gas-phase reaction Co(EtCp)2 → Co + [CH3][CH2][C]1[CH][CH][CH][CH]1[CH]1[CH][CH][CH][C]1[CH2][CH3] | rev-vdW-DF2//PBE0-D3(BJ) (remark: the same calculation in ωB97M-V missed its lab check on main-group barriers; the saddle lies below the separated products; a ground state's spin is unsure; a bond opens before this saddle, over an unknown barrier; the products need a change of spin) | activation enthalpy at 298 K (one step) 252.5 kJ/mol
cyclo-CH(CH₃)CH₂CH₂CH₂CH₂ adsorption structure on Pt(111) | optB88-vdW//rev-vdW-DF2 (remark: the same calculation in rev-vdW-DF2 missed its lab check) | E_ads (negative if bound) -0.89 eV | E_f (vs. CH₄(g), H₂(g)) 3.14 eV
third transition state in the aqueous cleavage of the Si-O bond of Si(OH)2F-OSiH3 (a cluster model of SiO2) by water (helped by NH4⁺), 3 further explicit waters, etchant at 1 mol/L, associative path; at this point: H transfer | B3LYP-D4/C-PCM | internuclear distance of the scissile Si–O bond to the leaving group 1.851 Å | magnitude of the imaginary vibrational frequency 179 1/cm
nitrogen vacancy (V_N) in the vicinity of the Si₄O₅N₂/Si(001) interface, 0.6 Å into the Si from interface 1, at a site bonded to 3 Si, Fermi level at the VBM of Si, against N2 molecules | r2SCAN (remark: one site in one model; the carrier is trapped on other atoms nearby; not checked against measurements) | ΔEf, charge state 0 2.94 eV
the gas-phase dissociative ionization e⁻ + ZnMe(tBu) → ZnMe⁺ + tBu + 2 e⁻ | r2SCAN-D4//ωB97X-D3(BJ) (remark: not checked against measurements) | Eth (thermochemical, 0 K) 9.73 eV
amorphous In-Ga-Zn oxide (In:Ga:Zn = 1:1:2), Zn atom (bonded to 4 O; 3.90 Å from the defect) at interstitial H (charge -1; as a hydroxyl; nearest metals Zn at 2.5 Å, Zn at 2.6 Å, Ga at 2.9 Å, In at 3.4 Å and Ga at 3.5 Å) | r2SCAN (remark: not checked against measurements; a learned potential made the glass; metals trap two of the electrons, and in HSE06 such forms are almost never as stable as charge +1; without the cell's charged background, about 0.2 eV higher per unit of positive charge; with the core hole its sign may differ) | Zn 1s XPS binding energy shift (initial-state approximation) referenced to the mean of all Zn sites in the defect-free film -0.08 eV | Zn 1s binding energy shift without final-state effects, relative to the same atom in the absence of the defect 0.10 eV
bare Ir(111), surface Ir atom (bonded to 9 Ir, and to B of the adsorbate; 0.1 Å above the adsorbate-free surface's top heavy atom) beside intact adsorbed BCl3, coverage 0.98 per nm² | r2SCAN ΔSCF on r2SCAN+rVV10 geometries (remark: its lab check passed, but had no case like this; at best metastable, as a reacted form is lower) | Fermi-referenced Ir 4f7/2 XPS binding energy calibrated to a single measured peak 60.37 eV | binding energy offset of the iridium 4f7/2 photoemission peak from the substrate's own peak -0.44 eV | Ir 4f7/2 core-level shift excluding final-state screening, relative to the same line of the substrate -0.61 eV | screening component of the substrate-referenced iridium 4f7/2 binding-energy shift 0.17 eV
a free-standing (100) film of 6 cation layers cut from monoclinic (P21/c) Hf0.5Zr0.5O2, Hf and Zr in alternate planes, with 2 × (O replaced by 2 F) on each face per 27 Å² cell | HSE06 on r2SCAN+rVV10 geometries (remark: not checked against measurements; the k-mesh can miss a band edge) | mean IE of the two faces 8.07 eV | depth of the conduction band minimum below the vacuum level, averaged over both faces 2.81 eV | calculated band gap (counting any surface states) 5.27 eV
Si(100)-(2×1), with one H on each dimer atom, band of the symmetric Al-C stretch of CH3 bonded to Al (mixed with the rock of CH3 bonded to Al; one mode per cell) at the reacting site after the step Si-H* + AlMe3 → Si-AlMe2* + CH4, 1.2 nm² cell | rev-vdW-DF2 (remark: not checked against measurements; the product may have lower forms) | out-of-plane IR intensity per cell 11 km/mol
orthorhombic RhSi in Pnma, Bᵢ migration, at the energy maximum along the 3D migration pathway, 4 Rh and 3 Si around B, host Si pushed off regular sites | r2SCAN | closest B-Rh contact 2.16 Å | closest B-Si contact 2.18 Å | B–vacancy distance (vacancy on the nearest ideal Si site) 1.01 Å | B jump distance 2.64 Å
amorphous InGaZnO_x (In/Ga/Zn molar ratio 1/2/1), O atom (bonded to 2 Ga and 2 Zn; 2.49 Å from the defect) at an O vacancy holding one H (charge -1; as H on metal; the missing O was bonded to 1 In, 1 Ga and 1 Zn; nearest metals Ga at 1.7 Å, In at 2.1 Å, Zn at 2.5 Å, Ga at 2.9 Å and Ga at 3.1 Å) | r2SCAN (remark: such values missed their lab check; a learned potential made the glass; it may ionize in a larger cell; metals trap two of the electrons, and in HSE06 such forms are almost never as stable as charge +1) | ¹⁷O NMR quadrupolar coupling parameter C_Q -2.63 MHz | η (EFG) 0.50
amorphous InGaZnO_x (In/Ga/Zn molar ratio 2/3/1), O atom (bonded to 1 In and 2 Ga; 2.98 Å from the defect) at an O vacancy holding one H (charge +1; as H on metal; the missing O was bonded to 1 In and 2 Ga; nearest metals Ga at 1.7 Å, In at 2.0 Å, Ga at 2.8 Å, Ga at 2.9 Å and Ga at 3.3 Å) | r2SCAN (remark: not checked against measurements; a learned potential made the glass; without the cell's charged background, about 0.2 eV higher per unit of positive charge; with the core hole its sign may differ) | O 1s XPS binding energy shift (initial-state approximation) referenced to the mean of all O sites in the defect-free film -0.12 eV | O 1s binding energy shift without final-state effects, relative to the same atom in the absence of the defect -0.18 eV
amorphous In-Ga oxide (In:Ga = 1:5), Ga atom (bonded to 4 O; 2.63 Å from the defect) at interstitial H (charge -1; as a hydroxyl; nearest metals Ga at 2.6 Å, Ga at 2.6 Å, In at 2.8 Å, Ga at 3.1 Å and Ga at 3.1 Å) | r2SCAN (remark: such values missed their lab check; a learned potential made the glass; metals trap two of the electrons, and in HSE06 such forms are almost never as stable as charge +1) | C_Q (e²qQ/h) of ⁷¹Ga -14.6 MHz | η (EFG) 0.77
aqueous-phase reaction H₂O + SiF₃(Si(SiH₃)₃) → SiF₃(OH) + SiH(SiH₃)₃, undissociated species, c = 1 mol/L, pure H2O as implicit solvent only | LC-ωPBE-D3(BJ)/SMD//B3LYP-D4 (remark: checked against only a few measurements) | ΔG of reaction (25 °C) -92.0 kJ/mol
bare Mo(110) surface, O atom (in C4O4W; bonded to C, and to 3 Mo of the surface) of the adsorbed product of the step W(CO)5* → W(CO)4* + CO* (earlier: W(CO)6 dissociates at its bond to CO), surface coverage 0.89 nm⁻² | PBEsol ΔSCF on r2SCAN+rVV10 geometries (remark: its lab check passed, but had no case like this; the product may have lower forms) | Fermi-referenced O 1s XPS binding energy calibrated to a single measured peak 532.01 eV
SeBr₃⁻ formation by electron attachment to gas-phase SeBr₄ with loss of a neutral bromine atom | r2SCAN-D4//ωB97X-D3(BJ) (remark: not checked against measurements) | Eth (thermochemical, 0 K) -2.44 eV
ZnSe, Siᵢ center | r2SCAN (remark: the guest may have taken a host atom's site) | Bader charge on Si for defect charge state q = +4 2.16 e
(NH)_Se defect in isolated 1L 1T-PtSe₂ | r2SCAN+rVV10 | charge state with the lowest formation energy at midgap EF 0.00 e
unsupported (110) nanosheet of 7 cation layers taken from cubic rock-salt GaN (Fm-3m), bare surfaces | one-shot HSE06 on r2SCAN+rVV10 orbitals and geometries (remark: not checked against measurements) | energy of the crystal that it was cut from relative to the bulk wurtzite (P63mc) phase 971.7 meV per cation
interstitial F in amorphous In-Ga-Zn oxide (In:Ga:Zn = 1:3:2), at a site where it rests at charge -1 as a fluoride ion, with F bonded to Ga at 2.01 Å, Zn at 2.10 Å, Fermi level at the conduction band minimum, against ½F2 | r2SCAN (remark: a learned potential made the glass; not checked against measurements; one site in one model) | ΔEf (charge -1) -3.04 eV
gaseous Mo(C2H4)(CO)3⁺, doublet, cation of: tricarbonyl(ethylene)molybdenum | ωB97X-D3(BJ) | length of the shortest bond between central Mo and ligand C 1.972 Å | longest Mo(center)–C(ligand) distance 2.417 Å | smallest C–Mo–C bond angle 82 deg | maximum C–Mo–C valence angle 90 deg | smallest C-Mo-C2H4 angle 95 degrees | largest C-Mo-C2H4 angle 175 degrees
one hafnium atom on an unsupported, defect-free monolayer of 1T-PtS₂ | rev-vdW-DF2 on r2SCAN+rVV10 geometries (remark: the same calculation in r2SCAN+rVV10 missed its lab check) | E_bind at the most favourable binding site, free-atom reference, positive when bound 8.05 eV | ETS − E_free atom for penetration through the sheet -5.15 eV
amorphous InGaZnO4, Ga atom (bonded to 4 O at 1.85 to 1.86 Å), defect-free, quenched sample 2 | LAK on r2SCAN geometries (remark: such values missed their lab check; a learned potential made the glass) | C_Q (e²qQ/h) of ⁷¹Ga 20.5 MHz
surface reaction SiH₄(ads) + Cl(ads) → SiH₃(ads) + HCl(ads) on Si-terminated PtSi(011) (lattice parameters b < a < c) | r2SCAN+rVV10//rev-vdW-DF2 (remark: not checked against measurements) | energy of reaction with all species adsorbed separately 0.66 eV
CHCCHC_ad → 2 CHC_ad on Ru(0001) | optB88-vdW//rev-vdW-DF2 (remark: not checked against measurements) | energy of reaction with all species adsorbed separately 0.06 eV
tetragonal PtCd in P4/mmm | RPBE + Boltzmann transport (remark: the same calculation in r2SCAN missed its lab check) | electron-phonon resistivity at 673 K along [100] 12.7 μΩ·cm | ρph along the c axis at 673 K 7.29 μΩ·cm | direction-averaged phonon-limited resistivity at 673 K 10.2 μΩ·cm
intermediate IM1 of aqueous-phase Si–N cleavage by NH₃ in the Si3N4 model cluster Si(OH)₃-NHSiH₃, 3 further explicit waters, etchant at 1 mol/L, associative path; at this point: adduct | ωB97M-V/SMD//B3LYP-D4 | WBI of the Si–N bond to the leaving group 0.74 | net atomic charge of the silicon centre from intrinsic atomic orbitals 1.81 e | IAO charge q(N) of the leaving atom -1.18 e
La_Hf point defect in a-HfO₂ sandwiched by Pt(111) contacts, 2.6 Å from the electrode's outermost atomic layer at interface 1, bonded to 6 O, 9.9×10¹³ cm⁻² | HSE06 (remark: one site in one model; includes another atom's leaving its site; includes a wider rearrangement of the stack; run without spin; a hybrid's energy for a metal is a doubtful reference; not checked against measurements) | defect formation energy at the Fermi energy of the electrode relative to double-hcp lanthanum and hcp hafnium 1.46 eV
one He atom on free-standing monolayer 1H-MoS2 with one Mo vacancy | transition-state theory on RPBE-D3(0) on r2SCAN+rVV10 geometries (remark: not checked against measurements; rough, by a factor of ten or more; no tunnelling) | log10 of the crossing frequency in s⁻¹ through a single pore from the gas at 1 bar, 25 °C -19.6 | log10 of the crossing frequency in s⁻¹ through a single pore from the gas at 1 bar, 400 °C -4.9
OSiO adsorbed on Ru/Si-terminated CsCl-type RuSi(110) | rev-vdW-DF2 (remark: this method missed its lab check; the surface itself rearranges; a pose that displaces a surface atom is lower) | energy of formation from H₂O(g), SiH₄(g) and H₂(g) -1.71 eV
Al₂SiO₅ (amorphous), one H2 molecule, most stable location in one simulation box, center-to-nearest-atom distance in undisturbed glass: 2.56 Å, shortest contact: H···O 2.24 Å | PBE0-D3(BJ) on r2SCAN+rVV10 geometries (remark: not checked against measurements; a learned potential made the glass) | ΔE_sol (free gas → dissolved state, negative if exothermic) -0.09 eV
a-C:H with 36 at.% H (modeled as C₉₆H₅₄), one Ar atom | transition-state theory on rev-vdW-DF2 on r2SCAN+rVV10 geometries (remark: not checked against measurements; the glass is a bond-switching model; uncertain by an order of magnitude or more; a real film may be far more permeable) | log10 of the permeability coefficient in mol/(m·s·Pa) at infinite dilution and 25 °C, median over 5 simulation cells -49.9 | log10 of the permeability coefficient in mol/(m·s·Pa) at infinite dilution and 200 °C, median over 5 simulation cells -36.6 | log10 of the permeability coefficient in mol/(m·s·Pa) at infinite dilution and 400 °C, median over 5 simulation cells -29.8